DFT results

We ran r2SCAN on Si2N2O (space group Cmc21) (sinoite structure, axes c < b < a, in shear on (100) along [001], other stresses relaxed) and found that its ΔV/V$_0$ at shear strain γ = 1.4% is 0.0 %, its ΔV/V$_0$ at shear strain γ = 3.5% is 0.0 %, its ΔV/V$_0$ at shear strain γ = 7% is -0.2 %, its ΔV/V$_0$ at shear strain γ = 10.5% is -0.4 %, its ΔV/V$_0$ at shear strain γ = 14% is -0.6 % and its ΔV/V$_0$ at shear strain γ = 17.5% is -1.0 %.

We ran r2SCAN on niobium trialuminide (space group I4/mmm, No. 139) (D0₂₂, strain along the (100) normal only, in-plane cell frozen) (remark: past the first instability in r2SCAN) and found that its ΔV/V$_0$ at 18% tensile strain is 18.0 %, its ΔV/V$_0$ at 21% tensile strain is 21.0 %, its ΔV/V$_0$ at 24% tensile strain is 24.0 %, its ΔV/V$_0$ at 27% tensile strain is 27.0 % and its ΔV/V$_0$ at 30% tensile strain is 30.0 %.

We ran r2SCAN on an ordered alloy with Se substituting for 1 of 16 Ge atoms in germanium (space group Fd$\bar{3}$m, No. 227) (Ge$_{15}$Se (F$\bar{4}$3m), uncharged cell, pure shear stress on (111) along [11$\bar{2}$], other stresses zero) and found that its ΔV/V$_0$ at shear strain γ = 1.4% is -0.1 %, its ΔV/V$_0$ at shear strain γ = 3.5% is -0.2 %, its ΔV/V$_0$ at shear strain γ = 7% is -0.4 %, its ΔV/V$_0$ at shear strain γ = 10.5% is -0.7 %, its ΔV/V$_0$ at shear strain γ = 14% is -1.1 % and its ΔV/V$_0$ at shear strain γ = 17.5% is -1.7 %.

When InAs (space group F-43m) (under a constant hydrostatic tension of 2 GPa, in shear on (111) along [11-2], other stresses relaxed, stress and strain counted from the hydrostatic state) is calculated with r2SCAN, the ΔV/V$_0$ at shear strain γ = 21% is -1.2 %, the ΔV/V$_0$ at shear strain γ = 24.5% is -1.7 %, the ΔV/V$_0$ at shear strain γ = 28% is -2.3 %, the ΔV/V$_0$ at shear strain γ = 31.5% is -3.0 %, the ΔV/V$_0$ at shear strain γ = 35% is -3.7 % and the ΔV/V$_0$ at shear strain γ = 38.5% is -4.7 %.

We ran r2SCAN on sodium chloride (space group Fm$\bar{3}$m, No. 225) (tensile loading in the [111] direction, uniaxial stress state) (remark: past the first instability in r2SCAN) and found that its ΔV/V$_0$ at 22.5% tensile strain is 14.3 %, its ΔV/V$_0$ at 25% tensile strain is 16.4 %, its ΔV/V$_0$ at 27.5% tensile strain is 18.9 %, its ΔV/V$_0$ at 30% tensile strain is 21.6 %, its ΔV/V$_0$ at 32.5% tensile strain is 24.4 % and its ΔV/V$_0$ at 35% tensile strain is 27.3 %.

We ran r2SCAN on Ti$_2$AlC (space group P6$_3$/mmc, No. 194) (MAX phase, tensile loading along [2$\bar{1}$$\bar{1}$0] under uniaxial-stress conditions) and found that its ΔV/V$_0$ at 1% tensile strain is 0.7 %, its ΔV/V$_0$ at 2.5% tensile strain is 1.6 %, its ΔV/V$_0$ at 5% tensile strain is 3.2 %, its ΔV/V$_0$ at 7.5% tensile strain is 4.8 %, its ΔV/V$_0$ at 10% tensile strain is 6.4 % and its ΔV/V$_0$ at 12.5% tensile strain is 7.8 %.

When silicon (space group P6$_3$/mmc, No. 194) (hexagonal-diamond structure, in shear on (0001) along [2-1-10], other stresses relaxed) is calculated with r2SCAN, the ΔV/V$_0$ at shear strain γ = 21% is -1.3 %, the ΔV/V$_0$ at shear strain γ = 24.5% is -2.0 %, the ΔV/V$_0$ at shear strain γ = 28% is -2.7 % and the ΔV/V$_0$ at shear strain γ = 31.5% is -3.6 %.

We ran r2SCAN on hafnium disilicide (space group Cmcm, No. 63) (C49-type, c < a < b, shear on the (010) plane in the [001] direction, all other stresses relaxed) and found that its ΔV/V$_0$ at shear strain γ = 19.2% is 3.9 % and its ΔV/V$_0$ at shear strain γ = 21% is 4.5 %.